We ran r2SCAN+D3(BJ) on Sn2GeS2Se4 (P3m1) and found that its a is 3.696 Å, its c lattice constant is 18.28 Å, its crystallographic density D<sub>x</sub> is 5.298 g/cc and its mean nearest-neighbor separation is 2.607 Å. We ran LDA on Cu4AlGaS6 (Cm) (remark: doubtful: it includes the strain energy of another functional's geometry) and found that its energy relative to the composition-weighted average of Cu<sub>2</sub>AlS<sub>3</sub> and Cu<sub>2</sub>GaS<sub>3</sub> in their Imm2 forms is 0.683 meV atom⁻¹.